According to r²SCAN, a two-dimensional crystal of monoclinic HfSSe in No. 12 (3 layers) has an electron affinity of 5.12 eV.